When a tungsten atom occupying a molybdenum lattice site (WMo) in Cr4MoNb (space group F-43m, cubic) (1 in 4) is calculated with GAM, the energy of substitution is -0.13 eV.